crystal  case  method  remark  result
underdense amorphous InGaZnO$_4$ of density 4.75 g/cm³  In atom (bonded to 6 O at 2.13 to 2.43 Å), defect-free, melt-quenched sample 3  r2SCAN  such values missed their lab check, which had only other elements; a learned potential made the glass; the sign means little, as η is near 1  quadrupole coupling C_Q of ¹¹⁵In 98 MHz; field-gradient asymmetry η 0.94
amorphous In-Ga-Zn oxide (In:Ga:Zn = 2:1:1)  In atom (bonded to 6 O; to 5 O without the defect; 3.77 Å from the defect) at interstitial H (charge -1; as H on metal; nearest metals In at 1.8 Å, In at 1.9 Å, Ga at 2.8 Å, In at 3.4 Å and Ga at 3.5 Å)  LAK on r²SCAN geometries  such values missed their lab check, which had only other elements; a learned potential made the glass; usually not the lowest form at this charge  quadrupole coupling C_Q of ¹¹⁵In 249 MHz